Simulation summary

Zn₃Se₂Te (I4̄m2), uniaxial [100] strain of +2%
functional: HSE06
calculated minimum direct band gap: 1.958 eV
50th-percentile optical transition energy: 6.122 eV
total energy per atom referenced to zero strain: 2.121 meV atom⁻¹
σ (uniaxial, tension positive): 1.440 GPa

SnGe2Si2 (Imm2), +1.5% uniaxial strain along [100]
functional: MS0
calculated minimum direct band gap: 0.368 eV

Ag2HfSeO6 (Fm-3m), on the lattice of Ag2HfTeO6
functional: TASK
calculated minimum direct band gap: 1.599 eV

AlPTe₂Se₂ (P1)
functional: PBEsol
calculated minimum direct band gap: 1.053 eV

C₆Al₂Cl₁₀N₂S₄ (P1̄), pressurized to 1 GPa
functional: rVV10
calculated minimum direct band gap: 0.771 eV

Rb₃KZn₂Pb₂ (Pm), biaxially strained by -2.25% in the (001) plane
functional: LDA
remark: doubtful: the gap is so narrow that the bands may be crossed or inverted
calculated minimum direct band gap: 0.270 eV

HP1-silicon(IV) sulfide, sheared by +3.6% between the [010] and [100] axes
functional: rev-vdW-DF2
calculated minimum direct band gap: 3.030 eV

scandium thiophosphate (P1̄), under biaxial strain of -2.25% in the (001) plane, other dimensions fixed
functional: rev-vdW-DF2
calculated minimum direct band gap: 1.657 eV

MgSn₅O₆ (P4mm), pressurized to 6 GPa
functional: rev-vdW-DF2
remark: doubtful: the gap is so narrow that the bands may be crossed or inverted
calculated minimum direct band gap: 1.404 eV

Li₂CaPbCl₆ (R3)
functional: PBE0
calculated minimum direct band gap: 5.955 eV

C₇H₈S (P2₁), biaxially strained by +1.2% in the (010) plane
functional: HSE06+D3(BJ)
calculated minimum direct band gap: 4.683 eV
harmonic average of the effective mass of holes over crystal directions: 5.786 m0

NaLiV₂S₄ (P3̄m1)
functional: HSE06
calculated minimum direct band gap: 1.005 eV
harmonic average of the effective mass of holes over crystal directions: 1.007 m0
GH: 60.89 GPa
isotropic Young's modulus in the Voigt–Reuss–Hill (VRH) scheme: 148.0 GPa
elastic tensor component C11: 190.2 GPa
elastic tensor component C12: 51.90 GPa